{"formula": "rhombohedral FePt2Al4", "sg": "No. 166", "xc": "r²SCAN", "magnetic moment [μB/atom]": 0.00}
{"formula": "orthorhombic KHgOCl", "sg": "No. 51", "xc": "r²SCAN+rVV10", "electrons per atom (filled shells, Cl 3p)": 5.8, "band centre from the valence band top (filled shells, Cl 3p) [eV]": -1.14}
{"formula": "orthorhombic GdPdSn", "sg": "No. 62", "xc": "r²SCAN", "interband ε2 (3 eV)": 10, "interband ε2 (5 eV)": 8.7}
{"formula": "SrSiTeO6", "sg": "P312", "xc": "r²SCAN", "electrons per atom (filled shells, O 2p)": 5.1, "band centre from the valence band top (filled shells, O 2p) [eV]": -2.04}
{"formula": "orthorhombic K3Au5Pb", "sg": "No. 74", "xc": "r²SCAN", "mean Bader basin volume (K) [Å³]": 20.9, "mean Bader basin volume (Au) [Å³]": 28.3, "mean Bader basin volume (Pb) [Å³]": 34.4}
{"formula": "SrMgZnF6", "sg": "P-31c", "xc": "r²SCAN", "mean Bader charge (Sr) [e]": 1.76, "mean Bader charge (Mg) [e]": 1.79, "mean Bader charge (Zn) [e]": 1.51, "mean Bader charge (F) [e]": -0.84}
{"formula": "La2Th5O13", "sg": "R3m", "xc": "r²SCAN", "electron mass (in the ab plane) [m_e]": 0.60}
{"formula": "tetragonal La2Rh2Sb", "sg": "No. 127", "xc": "r²SCAN", "plasma frequency [eV]": 3.64, "rms Fermi velocity [×10⁵ m/s]": 4.30, "resistivity times mean free path [×10⁻¹⁶ Ω m²]": 17.5, "lowest plasma frequency [eV]": 2.88, "highest plasma frequency [eV]": 3.96, "resistivity times mean free path along best axis [×10⁻¹⁶ Ω m²]": 15.4}
{"formula": "monoclinic CeDyS3", "sg": "No. 11", "xc": "r²SCAN", "nearest neighbours (Dy–S) [Å]": 2.64, "nearest neighbours (Ce–S) [Å]": 2.82}
{"formula": "monoclinic SrSbAs", "sg": "No. 11", "xc": "r²SCAN+rVV10", "mean Bader basin volume (Sr) [Å³]": 19.6, "mean Bader basin volume (Sb) [Å³]": 35.2, "mean Bader basin volume (As) [Å³]": 30.9}
{"formula": "Hf2AgAu", "sg": "P4mm", "xc": "r²SCAN", "interband ε2 (0.5 eV)": 6.1, "interband ε2 (0.75 eV)": 5.4, "interband ε2 (1 eV)": 12, "interband ε2 (1.25 eV)": 23, "interband ε2 (1.5 eV)": 20, "interband ε2 (2 eV)": 20}
{"formula": "K3NaTe2O8", "sg": "P-3m1", "xc": "r²SCAN", "formation energy [eV/atom]": -1.51}
{"formula": "La3UO6Cl3", "sg": "P63/m", "xc": "r²SCAN", "electrons per atom (filled shells, La 5d)": 1.1, "band centre from the valence band top (filled shells, La 5d) [eV]": -2.97, "electrons per atom (filled shells, La 4f)": 0.2, "band centre from the valence band top (filled shells, La 4f) [eV]": -2.00, "electrons per atom (filled shells, U 6d)": 1.6, "band centre from the valence band top (filled shells, U 6d) [eV]": -3.66}
{"formula": "Bi2O3", "sg": "P-3m1", "xc": "r²SCAN", "electron mass (in the ab plane) [m_e]": 0.35, "electron mass (along c) [m_e]": 0.25}
{"formula": "trigonal TlMgUCl6", "sg": "No. 163", "xc": "r²SCAN+U", "electron effective mass [m_e]": 5.30}
{"formula": "pachnolite (NaCaAlF6·H2O)", "xc": "r²SCAN + spin-orbit coupling", "valence spin splitting [meV]": 0.00, "valence spin splitting coefficient α [eV Å]": 0.00, "conduction spin splitting [meV]": 0.00, "conduction spin splitting coefficient α [eV Å]": 0.00}
{"formula": "orthorhombic MgZnHfO4", "sg": "No. 74", "xc": "r²SCAN", "gap slope with pressure [meV/GPa]": 26.8, "computed gap slope with log volume [eV]": -4.14, "computed least direct gap slope with log volume [eV]": -4.14, "hydrostatic bulk modulus [GPa]": 154}
{"formula": "orthorhombic MnAl", "sg": "No. 62", "xc": "r²SCAN", "remark": "metallic, and in good metals electrons carry most of the heat", "bulk over shear modulus": 1.36, "longitudinal sound speed [km/s]": 6.42, "transverse sound speed [km/s]": 3.91, "mean sound speed [km/s]": 4.32, "Debye temperature [K]": 534, "minimum lattice thermal conductivity [W/(m K)]": 1.4}
{"formula": "monoclinic C7H11NO7", "sg": "No. 4", "xc": "r²SCAN+rVV10", "hole mass (along b) [m_e]": 8.5, "hole mass (at 2° from a) [m_e]": 8.8}
{"formula": "monoclinic ordered BBr2Cl", "sg": "No. 6", "xc": "r²SCAN+rVV10", "formation energy [eV/atom]": -0.76}
{"formula": "rhombohedral Sr3Ag2", "sg": "No. 148", "xc": "r²SCAN", "nearest neighbours (Ag–Ag) [Å]": 2.92, "nearest neighbours (Sr–Ag) [Å]": 3.26}
{"formula": "rhombohedral Rb3Pa3UN8", "sg": "No. 166", "xc": "r²SCAN", "distance to the next valence band [eV]": 0.00}
{"formula": "orthorhombic GeAsSe", "sg": "No. 52", "xc": "r²SCAN+rVV10", "field gradient Vzz (As) [×10²¹ V/m²]": -14.0, "field gradient's asymmetry (As)": 0.49, "quadrupole coupling size (As) [MHz]": 105, "highest NQR line (As) [MHz]": 54.5, "field gradient Vzz (Se) [×10²¹ V/m²]": -36.7, "field gradient's asymmetry (Se)": 0.32}
{"formula": "orthorhombic Sr2RhPtAl4", "sg": "No. 38", "xc": "r²SCAN", "states at the Fermi level [per eV per atom]": 0.44}
{"formula": "Rb2TiVS4", "sg": "Fddd", "xc": "r²SCAN+rVV10", "electron effective mass [m_e]": 2.20}
{"formula": "LiSr2(CN2)I3", "sg": "Fd-3m", "xc": "r²SCAN", "bulk over shear modulus": 2.24, "longitudinal sound speed [km/s]": 3.63, "transverse sound speed [km/s]": 1.92, "mean sound speed [km/s]": 2.15, "Debye temperature [K]": 218, "minimum lattice thermal conductivity [W/(m K)]": 0.49}
{"formula": "Cs2Se2Cl", "sg": "C2/m", "xc": "r²SCAN+rVV10", "field gradient Vzz (Cl) [×10²¹ V/m²]": -0.26, "field gradient's asymmetry (Cl)": 0.15, "quadrupole coupling size (Cl) [MHz]": 0.522, "highest NQR line (Cl) [MHz]": 0.262}
{"formula": "triclinic NaV3O6", "sg": "No. 2", "xc": "r²SCAN+U", "energy above hull [meV/atom]": 51, "density [g/cm³]": 4.11}
{"formula": "monoclinic Cs3Ca2USe6", "sg": "No. 12", "xc": "r²SCAN+rVV10", "electrons per atom (filled shells, Cs 5p)": 6.0, "band centre from the valence band top (filled shells, Cs 5p) [eV]": -8.24, "electrons per atom (filled shells, U 6d)": 2.6, "electrons per atom (filled shells, U 5f)": 2.8, "band centre from the valence band top (filled shells, U 5f) [eV]": -0.55, "electrons per atom (filled shells, Se 4p)": 5.0}
{"formula": "monoclinic HfTi2Ni2Pd2As4", "sg": "No. 6", "xc": "r²SCAN", "mean Bader charge (Hf) [e]": 1.74, "mean Bader charge (Ti) [e]": 1.44, "mean Bader charge (Ni) [e]": -0.14, "mean Bader charge (Pd) [e]": -0.46, "mean Bader charge (As) [e]": -0.85}
{"formula": "monoclinic K3La2NdTe6", "sg": "No. 12", "xc": "r²SCAN+rVV10 shifted to the HSE06 gap", "refractive index at long wavelengths": 2.46, "electronic permittivity": 6.06, "refractive index at 589 nm": 2.76, "birefringence at long wavelengths": 0.165, "birefringence at 589 nm": 0.283, "onset of direct absorption at 1 per μm [eV]": 2.72}
{"formula": "orthorhombic Ba6Mg5Ag", "sg": "No. 65", "xc": "r²SCAN", "colour CIELAB (L*)": 76, "colour CIELAB (a*)": -6, "colour CIELAB (b*)": -2, "colour CIELAB (C*)": 6}